## BiK5O5 (C2/m, #12)
DD-r2SCANH results
computed minimum direct band gap: 3.310 eV

## AlNi2Mg (Fm-3m, #225)
HSE06 hybrid DFT results
B0: 130 GPa

## AlAgSiO4 (I-4, #82)
SevenNet-0+D3(BJ) (machine-learned potential) results
formation energy from the elements: -2.34 eV atom⁻¹

## K2AgCoCl6 (P-3m1)
GGA-PBEsol results
elastic tensor component C13: 3.64 GPa
elastic tensor component C33: 35.10 GPa
elastic tensor component C44: 2.08 GPa
VRH Poisson's ratio: 0.317

## Ti2HfSi3 (P-1, #2)
HSE12s+SOC results
density of states N(E) averaged over approximately EF ± 0.4 eV: 0.313 states/eV per atom

## GaVF3 (Pm-3m, #221), -2% biaxial strain in the (001) plane
SevenNet-0 (machine-learned potential) results
V/N: 14.6 Å^3/atom

## Nb6AlSnC2 (Fm-3m)
optB88-vdW results
remark: doubtful: it includes the strain energy of another functional's geometry
formation energy from the elements: -0.13 eV atom⁻¹

## Ag3NiHf8 (P4/mmm, #123)
PET-OMat-S (machine-learned potential) results
GH: 50.06 GPa
modulus of elasticity (Hill average): 131.0 GPa
elastic tensor component C11: 186.6 GPa
elastic tensor component C12: 59.42 GPa
elastic tensor component C13: 92.09 GPa
elastic tensor component C33: 164.0 GPa

## rutile VO2, +1.12% shear strain between [110] and [001]
r2SCAN meta-GGA results
computed band gap Eg: 0.00 eV
lab value: unstrained VO2 (monoclinic): band gap = 0.7 eV (semiconducting phase below 67 C)

## chalcopyrite CuAlS2 (I-42d), +2.25% shear strain between [100] and [001]
GGA-PBEsol results
electron effective mass: 0.20 m_e
lab value: unstrained CuAlS2 (I-42d): electron mass = 0.12 m_e (single crystal, exciton reflectivity analysis)

## GaBiSeO6 (P312, #149)
DFT-LDA results
hole effective mass (harmonic mean over directions): 0.557 m_e

## ordered PtGe0.5Sn0.5 (Fdd2, #43)
HSE06 hybrid DFT results
computed band gap Eg: 0.00 eV

## TiLi2K2Se4 (C222, #21)
HSE06 hybrid DFT results
computed minimum direct band gap: 2.805 eV
median of the optical transition energies: 6.526 eV

## CrTe (I-4m2, #119)
GGA-PBEsol results
remark: not the ground state
cell parameter a: 4.931 Å
c-axis length: 4.128 Å
mass per unit volume: 5.942 g/cc
mean nearest-neighbor separation: 2.673 Å

## Ni3CoTa4Si4 (Pmm2, #25)
PET-OMat-S (machine-learned potential) results
remark: without LO-TO splitting
highest phonon wavenumber at q = 0 (without LO–TO splitting): 356 cm^-1

## TiMnCu2S4 (Fmm2, #42)
HISS results
total magnetic moment per atom: 0.00 μ_B/atom